DFT results

MgCd2S2Se(100) surface [Imm2], 6.2 Å film | HSE06 | surface energy σ 0.5 J m⁻²
Cu2ZnGeS2Te2 [Fmm2], In substitutional on Ge (InGe), 1 in 4 | r2SCAN | DOS within ~0.4 eV of E_F 0.179 states/eV per atom